Computed values

Compound & Space group & System & experiment & Method & Remark & Electron affinity [eV] \\
\hline
magnesium zinc oxide MgZn2O3 & - & thin (010)-oriented layer, slab thickness ca. 15 Å, Miller indices {110} in the underlying cubic lattice, Cd substitution at the outermost Zn positions & - & PBEsol & - & 4.55 \\
(010)-oriented orthorhombic gallium aluminum arsenide Ga2AlAs3 surface & Imm2, #44 & d_slab = 6.0 Å & - & PBEsol & - & 5.05 \\
(110)-oriented tetragonal ordered SrSe0.5S0.5 surface & P4/mmm, #123 & d_slab = 9.3 Å & - & PBE & - & 2.07 \\
CdHgSeTe & P3m1 & (11-20) surface, 11.4 Å film & - & r²SCAN & - & 4.32 \\
cinnabar HgTe & P3121 & (10-10) surface, 6.5 Å film & HgTe (F-43m): electron affinity 5.5 eV & PBE+D3(BJ) & - & 4.28 \\
beta-GaSe & P63/mmc & sheet, 2 layers & GaSe (phase not stated): electron affinity 3.35 eV & r²SCAN+D3(BJ) & - & 3.77 \\
monoclinic Bi3SbTe6 & Cm, #8 & two-dimensional crystal, number of layers: 2 & - & r²SCAN+D4 & doubtful & 4.35 \\
delafossite CuInO2 & R-3m & (11-20) surface, 9.9 Å film & - & r²SCAN & - & 4.02 \\
hafnon (HfSiO4) & - & (110) surface, d_slab = 4.6 Å & - & PBE & - & 3.80 \\
Cu2O & Pn-3m & (111) surface, 9.7 Å film & Cu2O (cuprite, Pn-3m): electron affinity 3.1 eV (300 K, approximate) & PBEsol & - & 4.28 \\
SnGeSeTe & P4mm & (110) surface, 11.8 Å film & - & TPSS & - & 3.65 \\
(100)-oriented matlockite-type BaFI surface & P4/nmm, #129 & d_slab = 4.6 Å & - & PBE+D3(BJ) & - & 2.29 \\